Calculated properties

r2SCAN+rVV10 predicts that one Xe atom on free-standing graphene with a ten-atom hole (two fused rings) whose 8 rim atoms each carry one H (at the top of the permeation barrier) has a pore widening as mean in-plane displacement of the nearest C atoms away from the guest of 0.11 Å.